Calculated properties

PBE0-D3(BJ) on r²SCAN+rVV10 geometries predicts that the reaction Si-N + NH3 → Si-NH2 + H-N of one molecule with one Si-N bond in amorphous SiBCN with 8 at.% H (Si₂₈B₂₄N₅₄C₈H₁₀ model) (cleavage of one typical 1.67 Å bond between the attacked Si (bonded to 3 N, 1 C) and N (bonded to 3 Si, at 124° and 140° to the cleaved bond)) (remark: barely checked against measurements; the glass is a bond-switching model; other bonds change too; this glass's gap and easiest reactions may be those of defects; probably about 0.2 eV too low, to judge by coupled cluster on molecules; the attacked bond doesn't fully break) has a transition-state energy (relative to the free gas and the empty glass) of 3.77 eV and an activation barrier (from the molecule's lowest state beside the bond) of 1.28 eV. a collision-limit estimate on CCSD(T)//PBE0-D3(BJ) with Lindemann falloff predicts that the gas-phase reaction cyclo[CH2CH2CH2CH2CH2CH2CH2CH2] → cyclo[CH2CH2CH2CH2CH2CH2CH2CH] + H (remark: not checked against measurements) has a log10 of an upper bound on the rate constant in s⁻¹ (300 °C, in 100 Pa of N2) of -18.3. LAK gives orthorhombic PtSi [Pnma] (r2SCAN structure, axes b < a < c) (remark: the lattice has imaginary phonons at 295 K in one or more functionals) a ballistic conductance per area (across the (001) plane) of 0.398 ×10¹⁵ S/m², a ballistic conductance per area (across the (100) plane) of 0.459 ×10¹⁵ S/m², a ballistic conductance per area (across the (010) plane) of 0.426 ×10¹⁵ S/m², a ballistic conductance per area (across the (110) plane) of 0.436 ×10¹⁵ S/m², a ballistic conductance per area (across the (101) plane) of 0.456 ×10¹⁵ S/m² and a ballistic conductance per area (across the (011) plane) of 0.435 ×10¹⁵ S/m². transition-state theory on ωB97M-V//r²SCAN+rVV10 predicts that the etch step *In + *PH + HF(g) + HF(g) → *In-F + *PH-H + HF(g) (HF splitting its H-F bond over In and PH, with a second HF as the proton's relay) on InP(100)-(2×2), ending in P dimers with one H each (surface unit cell of 1.39 nm²) (remark: not checked against measurements) has a log10 of the rate constant of crossing the barrier in s⁻¹ (from the adsorbed state, 25 °C) of -0.7, a log10 of the rate constant of crossing the barrier in s⁻¹ (from the adsorbed state, 250 °C) of 4.9 and a log10 of the rate constant of crossing the barrier in s⁻¹ (from the adsorbed state, 600 °C) of 7.9. DD-RSH-CAM predicts that Ge-site La in ordered GeSe₀.₇₅S₀.₂₅ [P1̄] (ordered alloy, Wyckoff 2i, site coordination 1 S + 2 Se, d_avg = 2.53 Å) has a distance from the La atom to its nearest neighbour, S (charge +1) of 2.93 Å and a displacement of the La atom from the lattice site (charge +1) of 0.64 Å. r2SCAN gives a regular Si-O bond near the interface of SiO2 on Si(001) (0.7 Å into the amorphous SiO2 from interface 1, total charge 0, reaction: among the atoms of Si-O + H2O, a step that breaks O-H and forms Si-O and O-H) (remark: one path at one site in one model; the reactants have a lower arrangement; not checked against measurements) a reaction energy (final less initial state) of 0.77 eV. r2SCAN predicts that a Ga atom (bonded to 5 O; 2.20 Å from the defect) at an O vacancy (charge +2; the missing O was bonded to 1 In, 1 Ga and 2 Zn; nearest metals Zn at 2.1 Å, Zn at 2.2 Å, Ga at 2.2 Å, In at 2.3 Å and Ga at 2.9 Å) in melt-quenched amorphous InGaZnO₄ (quench rate 3 K/ps) (remark: such values missed their lab check; a learned potential made the glass) has a quadrupole coupling C_Q of ⁷¹Ga of 11.1 MHz and a field-gradient asymmetry η of 0.54. r2SCAN gives an O atom (bonded to 1 Ga and 2 Zn; 3.39 Å from the defect) at interstitial H (charge -1; as H on metal; nearest metals Zn at 1.7 Å, Ga at 1.7 Å, Ga at 3.1 Å, Ga at 3.4 Å and Zn at 3.5 Å) in amorphous In-Ga-Zn oxide (In:Ga:Zn = 2:2:1) (remark: not checked against measurements; a learned potential made the glass; usually not the lowest form at this charge; without the cell's charged background, about 0.2 eV higher per unit of positive charge; with the core hole its sign may differ) an initial-state O 1s binding-energy shift (relative to its element's mean in the defect-free film) of 0.08 eV and an initial-state O 1s binding-energy shift (relative to the same atom without the defect) of -0.09 eV. transition-state theory on HSE06-D3(BJ)//r²SCAN+rVV10 predicts that the reaction O-H* + APTES → O-Si(OEt)2(C3H8N)* + EtOH (APTES = (3-aminopropyl)triethoxysilane) on amorphous HfO₂ with 6.7 OH/nm² (1.19 nm² supercell, gas pressure 10 Pa) (remark: r2SCAN+rVV10 missed its lab check on sticking probabilities; one patch of a glass that a learned potential made; with estimated vibrations) has a Arrhenius activation energy of the reaction from the adsorbed state (250 °C) of 0.93 eV, a log10 of the rate constant of the reaction from the adsorbed state in s⁻¹ (250 °C) of 2.8, a log10 of the reverse rate constant in s⁻¹ (250 °C) of 0.9 and a log10 of the reaction probability per collision (250 °C) of 0.0. HSE06 (partly with r²SCAN force constants) + T-matrix and Boltzmann transport gives Al-site Hf in corundum (aluminum oxide) (zero charge, 1 unpaired e⁻, directional avg.) (remark: the same calculation in r2SCAN missed its lab check; leaves out scattering by the defect's spin or reorientation; may not be converged in the phonon mesh; the force constants are rough) a threshold defect concentration (lowering the lattice thermal conductivity at 300 K by 10%) of 1.3e+19 cm⁻³ and a threshold defect concentration (lowering the lattice thermal conductivity at 300 K by 50%) of 2.3e+20 cm⁻³. transition-state theory on r²SCAN+rVV10 predicts that the etch step (*O)2SiF2 + CF2(g) → (*O)SiF2-CF2-*O (CF2 inserting into the Si-O back bond) on amorphous SiO₂ with 4.1 × 10¹⁴ F atoms/cm² (starting coordination of one Si at the site: 2 F at 1.56, 1.58 Å + 2 O at 1.60, 1.61 Å, scissile bond 1.61 Å, A_cell = 1.45 nm²) (remark: this method missed its lab check on barriers; one patch of a glass that a learned potential made; one site of one small amorphous model; the surface is metastable, as it has a lower form) has a log10 of the rate of crossing the barrier in s⁻¹ (from the gas at 1 Torr, per free site, 25 °C) of -4.3, a log10 of the rate of crossing the barrier in s⁻¹ (from the gas at 1 Torr, per free site, 250 °C) of -2.1, a log10 of the rate of crossing the barrier in s⁻¹ (from the gas at 1 Torr, per free site, 600 °C) of -0.7, a log10 of the rate constant of crossing the barrier in s⁻¹ (from the adsorbed state, 25 °C) of 1.8, a log10 of the rate constant of crossing the barrier in s⁻¹ (from the adsorbed state, 250 °C) of 5.8 and a log10 of the rate constant of crossing the barrier in s⁻¹ (from the adsorbed state, 600 °C) of 7.9. DD-PBE0 on HSE06 geometries gives N-site Ge in beta-silicon nitride [P6₃/m] (charge -2, spin 1/2, on the N site with 3 Si at a mean 1.74 Å, about Cs symmetry, nucleus: Si with 4 N at 1.72 to 1.74 Å, 4.54 Å from the atom with the most spin) (remark: this charge is never the stable one; the isotropic part lacks core polarization) an isotropic ²⁹Si hyperfine coupling a of -60.9 MHz and an axial ²⁹Si hyperfine coupling b (A∥ = a + 2b) of -3.57 MHz. r²SCAN+rVV10 gives one Li atom on free-standing monolayer 1H-MoTe2 with one Mo vacancy (at its deepest site) a distance from the sheet's mid-plane of 0.00 Å, a Bader charge of Li of 0.86 e, a Hirshfeld moment of Li of 0.05 μB, a net spin moment of 5 μB and a shortest Li-Te distance of 2.76 Å. r²SCAN ΔSCF on r²SCAN+rVV10 geometries predicts that an Al atom (bonded to 3 Cl, and to Cl of the surface) of intact adsorbed AlCl3 on dimerized Si(100) (2×1) with a monolayer of Cl, one on each dimer atom (surface coverage 0.85 nm⁻²) (remark: its lab check passed, but had no case like this; its calibration, in a metal, may not carry over) has a core-level Al 2p3/2 binding energy (from the vacuum level of the adsorbate-free surface, calibrated to one measured line) of 80.39 eV. PBEsol ΔSCF on r²SCAN+rVV10 geometries predicts that a surface O atom (bonded to 3 Ru, and to Hf of the adsorbate; 0.2 Å above the adsorbate-free surface's top heavy atom) beside the adsorbed product of the step Hf(NMe2)4 → Hf(NMe2)3* + NMe2* on Ru(0001)-(2×2) with 0.25 ML of O in hcp sites (surface coverage 0.99 nm⁻²) (remark: its lab check passed, but had no case like this; the product may have lower forms) has a core-level O 1s binding energy (from the Fermi level, calibrated to one measured line) of 531.01 eV. LAK + Landauer transport predicts that P solute at the fcc Rh Σ7 (321)[1̄11] STGB (interstitial solute, areal density 1.23 nm⁻²) (remark: the same calculation in r2SCAN missed its lab check on pure metals' clean boundaries; may not be converged) has a specific resistance added to the clean boundary's of -0.016 fΩ m², a specific resistance of 0.479 fΩ m², a mean electron reflection probability of 52.7 % and a Landauer conductance per area of 1.101 ×10¹⁵ S/m².